| crystal | space group | theory | result | expt. |
|---|---|---|---|---|
| TiAgIrAl | F-43m | PBEsol | elastic stiffness constant C44 82.39 GPa; Poisson's ratio (Voigt–Reuss–Hill average) 0.392 | - |
| rock-salt CaO | - | PBEsol | average electron effective mass 0.55 m_e | CaO (phase not stated): electron mass = 0.5 m_e (700 K, Hall mobility) |